DFT results

Formula & Case & Method & Remark & Reaction energy of the ligand's uptake [eV] \\
\hline
fluorinated α-Al$_2$O$_3$ (0001) surface with an F coverage of 15.3 nm⁻² & reaction Al(CH3)* + F* + Al(CH3)3(g) → Al(CH3)2* + AlF(CH3)2(g) at a top Al atom (originally bonded to 3 O and 3 F), 1.37 nm² cell & r2SCAN+rVV10 & not checked against measurements & 1.13 \\
HfF$_4$(100) slab with one more HfF$_4$ unit & reaction HfCl3* + F* + SiCl4(g) → HfCl4* + SiFCl3(g) at the added Hf atom (originally bonded to 6 F), 1.52 nm² cell & ωB97M-V//r2SCAN+rVV10 & not checked against measurements; a state may be metastable & -0.16 \\
α-AlF$_3$(01$\bar{1}$2) at its fivefold-coordinated site & reaction Al(NMe2)* + F* + Ga(NMe2)3(g) → Al(NMe2)2* + GaF(NMe2)2(g) at a top Al atom (originally bonded to 5 F), 1.92 nm² cell & HSE06-D3(BJ)//r2SCAN+rVV10 & not checked against measurements; a state may be metastable & 0.91 \\
HfO$_2$($\bar{1}$11) (monoclinic, chlorinated surface, 9.2 Cl/nm²) & reaction Hf* + Cl* + Hhfac(g) → Hf(hfac)* + HCl(g) at a top Hf atom (originally bonded to 4 O and 3 Cl), 1.31 nm² cell & RPBE//r2SCAN+rVV10 & not checked against measurements; includes the strain of a crowded layer; may include a rearrangement of the surface & -1.63 \\
bare wz-ZnO(10$\bar{1}$0) & reaction ZnCl2* + NH3(g) → ZnCl2(NH3)* at a top Zn atom (originally bonded to 3 O), 1.34 nm² cell & ωB97M-V//r2SCAN+rVV10 & not checked against measurements; a state may be metastable & -1.10 \\
clean monoclinic ZrO$_2$($\bar{1}$11) surface & reaction Zr(hfac)* + Hhfac(g) → Zr(hfac)2* + H* (on O) at a top Zr atom (originally bonded to 6 O), 1.33 nm² cell & r2SCAN+rVV10 & not checked against measurements; a state may be metastable & -2.34 \\
HfF$_4$(100) slab with one more HfF$_4$ unit & reaction Hf* + PMe3(g) → Hf(PMe3)* at the added Hf atom (originally bonded to 6 F), 1.52 nm² cell & RPBE//r2SCAN+rVV10 & not checked against measurements & -0.67 \\